First-principles data

rev-vdW-DF2 predicts that nitrogen interstitial in the subsurface region of Al3Ta(110) (Al-terminated) (1.4 nitrogen atoms per nm², in the most stable of the sites lying 2.15 to 4.3 Å under the surface) (remark: this method missed its lab check on pure metals) has an incorporation energy of N with μ_N = E(NH3) − 3/2 E(H2) (gas-phase molecules, negative when exothermic) of 1.10 eV and an energy with respect to surface-adsorbed N of 1.13 eV.

rev-vdW-DF2 predicts that interstitial O in the Ru(10-10) subsurface (1.4 oxygen atoms per nm², in the most stable of the sites lying 2.15 to 4.3 Å under the surface) (remark: this method missed its lab check on pure metals) has a ΔE_abs of O vs. gas-phase H2O − H2 (negative = exothermic) of 3.56 eV and an energy with respect to surface-adsorbed O of 4.04 eV.